Computed values

## Mg₃BePo₄ [P4̄3m, no. 215]
PET-MAD-S 1.6 (machine-learned potential) results
volume: 33.6 A^3/atom

## Ba₂SbSnP [P2₁/m, no. 11]
r2SCAN meta-GGA results
volume: 38.1 A^3/atom